Calculated properties

compound; symmetry; system; theory; remark; result
(010) WNiP6 surface; C2/m, No. 12; -; r2SCAN; perhaps lowered by a distortion; surface energy γ 0.62 J m-2
BiAsS4; P4/n, No. 85; -; HSE06+D3; -; atomic volume 23.2 Å³/atom
CrTi2O5; Cmcm; -; r2SCAN; -; bulk modulus B0 195 GPa
Ta8As3Se; P4mm, No. 99; -; r2SCAN+rVV10; -; "ρ 13.58 g/cc; formation energy ΔEcp relative to the most competing phases 55 meV/atom; atomisation energy per atom 7.01 eV per atom; density of states at the Fermi level 0.35 per eV per atom"
PbCd5O4(BO3)2; Pnma, No. 62; -; HSE06; -; theoretical electronic band gap 2.12 eV
Nb2Si; P6222, No. 180; -; PBEsol; -; average formation energy E_f for a vacancy set 2.89 eV
TlNdS2; R-3m; interstitial H; the study of a defect (r2SCAN+rVV10, against HSE06's band edges); -; "energy of formation of the defect with the Fermi energy at the gap centre, in the growth limit that favours it 1.49 eV; formation energy of H_i⁺ at the VBM 0.91 eV"
Bi3SCl7; P3m1, No. 156; -; r2SCAN+D4; -; atomic volume 30.6 Å³/atom
Y5AgSe8; C2/m, No. 12; -; r2SCAN; -; heat of formation -1.94 eV per atom
full-Heusler Ni2TiIn; -; -; r2SCAN; -; atomic volume 13.9 Å³/atom
Cu13NiO8; Cm, No. 8; -; r2SCAN; -; atomic volume 12.7 Å³/atom
LiCaLu31O46; P1, No. 1; -; r2SCAN; -; "ρ 9.21 g/cc; formation energy ΔEcp relative to the most competing phases 33 meV/atom; atomisation energy per atom 7.11 eV per atom"
(11-21) VReSi4 surface; P6422, No. 181; -; r2SCAN; may be polar; surface energy γ 2.04 J m-2
RbGa4O(OH)3F8; Cm, No. 8; -; r2SCAN; -; "self-trapping energy for holes 1.59 eV; depth of the in-gap state of the self-trapped hole 3.29 eV"
SrMgSbCl; R-3m, No. 166; carriers: holes; HSE06 without spin-orbit coupling, averaged at 300 K, over all directions; -; direction-averaged hole mass mh* from HSE06 without SOC 0.96 m₀
In4Ga2O9; C2/m, No. 12; -; HSE06; -; heat of formation -1.71 eV per atom